Calculated properties

r²SCAN+U predicts that MnO(SO4) (space group P-1) has a nearest-neighbour S–O distance of 1.45 Å and a nearest-neighbour Mn–O distance of 1.78 Å.